P9 Y2 Zr6 (P-31m, trigonal) | r²SCAN | total magnetic moment per atom 0.0 Bohr magnetons per atom
MgAu2 (I4/mmm), (103) surface | r²SCAN | work function Φ 4.4 eV
P2 S2 Tl1 Zr3 (R-3m, rhombohedral), (0001)-oriented surface | r²SCAN | work function Φ 2.5 eV
Hf31 O64 Ru1 (Cm, monoclinic) | r²SCAN (remark: the magnetic order is undecided) | largest atom-resolved magnetic moment 1.14 μ_B | magnetization 0.02 T
BeSnP2 (I-42d), (112) surface | r²SCAN (remark: may be polar) | surface energy per unit area 1.0 J/m^2
Be2 P2 Sr1 (I4/mmm, tetragonal) | r²SCAN+rVV10 | formation energy from the elements -0.8 eV/atom
B2 Se3 (Cc, monoclinic), (100)-oriented surface | r²SCAN | surface energy per unit area 0.3 J/m^2
CsBaH3 (Pnma) | r²SCAN | shear modulus G 8 GPa | E 21 GPa
Ca2 O8 Zr3 (C2/m, monoclinic), (10-1)-oriented surface | r²SCAN | surface energy per unit area 1.2 J/m^2
Hf1 Zn1 (Cmcm, orthorhombic), (100)-oriented surface | GGA-PBEsol | surface energy per unit area 1.9 J/m^2
Cd1 Cu2 S4 Si1 (P21/m, monoclinic) | r²SCAN+rVV10 | total magnetic moment per atom 0.0 Bohr magnetons per atom
Ba2 C3 (C2/m, monoclinic), (100)-oriented surface | r²SCAN+rVV10 | surface energy per unit area 0.7 J/m^2
KY2AuO4 (P-3m1) | r²SCAN (remark: or more) | effective hole mass mh* along the direction of largest mass 50 m_0
KInTe2 (R-3m), elements: metals | r²SCAN+rVV10 | lowest energy change on exchanging the positions of two dissimilar atoms 1.77 eV
HgAl9 (P4/nmm), no spin | r²SCAN | density ρ 4.33 g/cm3 | E_coh per atom 3.24 eV/atom | density of states at the Fermi energy 0.377 per eV per atom
Dy3 Se6 Y1 (R-3, rhombohedral) | r²SCAN | shear modulus G 21 GPa | E 56 GPa
Li1 Mn1 O4 P1 (I212121, orthorhombic) | r²SCAN+U | formation energy from the elements -2.5 eV/atom
Ag1 Cs5 I4 (P4/m, tetragonal) | HSE06 | calculated smallest direct band-gap energy Eg,dir 2.08 eV | calculated band gap including spin-orbit coupling 1.93 eV
Ca2 S4 Si1 (P21/m, monoclinic) | r²SCAN | formation energy from the elements -1.7 eV/atom
Ag8In7CmTe12Se4 (P1, triclinic) | r²SCAN+rVV10 | formation energy from the elements -0.4 eV/atom
Ba5 Hg3 O1 (P4/nmm, tetragonal), (001)-oriented surface | r²SCAN+rVV10 | work function Φ 2.8 eV
Mg34SiTe36 (Pm), interstitial Ag | r²SCAN+rVV10 | interstitial silver binding energy 0.15 eV | volume change on inserting one Ag atom 24.7 Å3 | change in total magnetic moment of the cell on adding one Ag atom 1 μ_B
I2 Sn2 Te1 (R-3m, rhombohedral) | rev-vdW-DF2 | density ρ 5.49 g/cm3 | energy relative to competing phases 12 meV/atom
F18 Na3 Sr2 Th3 (I-43m, cubic), (100)-oriented surface | r²SCAN | surface energy per unit area 0.9 J/m^2
As3 Sc7 Se1 (P4/nmm, tetragonal) | r²SCAN (remark: the magnetic order is undecided) | total magnetic moment per atom 0.1 Bohr magnetons per atom
Ga1 Li5 N4 Zn2 (I-4, tetragonal) | HSE06 | calculated bandgap 2.7 eV
Cs1 La3 P2 Se2 (R-3m, rhombohedral), (0001)-oriented surface | r²SCAN (remark: may be polar) | surface energy per unit area 0.9 J/m^2
In2 O11 Ti5 (P-1, triclinic) | r²SCAN+U+rVV10 | average volume per atom 17 Å³/atom
ordered In0.25Al0.75Sb (P-43m, cubic) | HSE06+D3 | total magnetic moment per atom 0.0 Bohr magnetons per atom
SrTiO3 (R-3c), (10-10) surface | r²SCAN | surface energy per unit area 1.2 J/m^2
Fe1 Mn1 Si1 (P-62m, hexagonal) | r²SCAN | calculated bandgap 0.0 eV
Au3 Os1 Pd8 Sn12 (P2/m, monoclinic) | r²SCAN | total magnetic moment per atom 0.0 Bohr magnetons per atom